{"compound": "SnRbCsF6", "space_group": "P3m1, #156", "method": "DFT-LDA", "remark": "doubtful", "directionally averaged hole effective mass (harmonic mean) [m_0]": 1.775}
{"compound": "Ru6ZrSrSi4", "space_group": "P6/mmm, #191", "method": "r2SCAN meta-GGA", "mean density of states in a window of roughly ±0.4 eV centred on EF [states/eV per atom]": 0.786}
{"compound": "YInGa4Al2N8", "space_group": "Cm", "method": "PW91", "remark": "doubtful: it includes the strain energy of another functional's geometry", "formation energy per atom [eV/atom]": -0.7}
{"compound": "Ba2ZrTiO6", "space_group": "Pmm2", "system": "started as Pm", "method": "GGA-PBEsol", "computed lowest direct band-gap energy E_dir [eV]": 2.672}